zinc-blende GaAs in F-43m, Be on Ga's site next to a vacancy of As, charge 0, Cs symmetry, local vibrational mode: the 2nd highest of 3, mainly a stretch of As-Be; r2SCAN; mode kinetic energy fraction on the defect Be 0.93; squared amplitude of the normalised mass-weighted eigenvector on one As atom at a distance of 2.21 Å from the defect Be 0.04; angular deviation from ⟨111⟩ of the motion of the beryllium atom in the defect 19 deg
rutile SnO2 in P42/mnm, Si on Sn's site, charge 0, D2h symmetry, local vibrational mode: the highest of 3, mostly of atoms other than the defect's Si, in a phonon gap; r2SCAN; fraction of the mode's kinetic energy on an O atom 1.88 Å from the defect's Si (larger fraction of 2 such atoms) 0.18; fraction of the mode's kinetic energy on an O atom 1.88 Å from the defect's Si (smaller fraction of 2 such atoms) 0.18; kinetic energy distribution (KED) fraction for the most strongly contributing of 4 O atoms located 1.85 Å from the defect Si 0.09; fractional contribution to the mode's kinetic energy from the 2nd largest contributor of 4 oxygen atoms 1.85 Å from the defect's silicon 0.09; fraction of the mode's kinetic energy on an O atom 1.85 Å from the defect's Si (3rd largest fraction among 4 such atoms) 0.07; 4th largest fractional contribution to the kinetic energy of the mode among the 4 oxygen atoms 1.85 Å from the defect's silicon atom 0.07
4H-silicon carbide, substitutional aluminum impurity at the silicon site next to a substitutional boron impurity at the carbon site (Al_Si–B_C), 4H polytype, charge +4, C3v symmetry, local vibrational mode: the 2nd highest of 2, mostly of atoms other than the defect's B, in a phonon gap; r2SCAN; fraction of the mode's kinetic energy on a C atom 1.76 Å from the defect's B atom 0.19; fraction of the mode's kinetic energy on a C atom 1.77 Å from the defect's B atom 0.17; fraction of the mode's kinetic energy on a C atom 1.78 Å from the defect's B atom 0.15; squared amplitude of the normalised mass-weighted eigenvector on a nearby C atom (highest value among 3 such atoms) 0.08; fractional contribution of a nearby carbon atom to the kinetic energy of the mode (2nd highest of 3 such contributions) 0.04; fraction of the mode's kinetic energy on a nearby C atom (3rd largest contribution among 3 such atoms) 0.04
zinc-blende InP in F-43m, P on In's site next to P on In's site, charge -2, C1 symmetry, local vibrational mode: the 7th highest of 10 found about its light atoms, mostly of atoms other than the defect's P and P, in a phonon gap; r2SCAN (remark: further local modes may be missing); E_kin(atom)/E_kin(mode) for one P at 2.25 Å from the defect P 0.49; E_kin(atom)/E_kin(mode) for one P at 2.23 Å from the defect P 0.08; fractional contribution of one of the defect's two phosphorus atoms to the kinetic energy of the mode 0.05; E_kin(atom)/E_kin(mode) for one P at 2.17 Å from the defect P 0.05; modal KE fraction on the other defect P 0.03; E_kin(atom)/E_kin(mode) for one P at 2.22 Å from the defect P 0.03
wurtzite gallium nitride, substitutional beryllium impurity at the gallium site next to a substitutional fluorine impurity at the nitrogen site (Be_Ga–F_N), charge +1, Cs symmetry, local vibrational mode: the highest of 5; r2SCAN; mode kinetic energy fraction on the defect Be 0.53; fraction of the mode's kinetic energy on an N atom 1.70 Å from the defect's Be (larger fraction of 2 such atoms) 0.14; fraction of the mode's kinetic energy on an N atom 1.70 Å from the defect's Be (smaller fraction of 2 such atoms) 0.13; squared amplitude of the normalised mass-weighted eigenvector on one N atom at a distance of 1.71 Å from the defect Be 0.03; angle of the mode eigenvector to the crystallographic c axis at the defect's beryllium atom 88 deg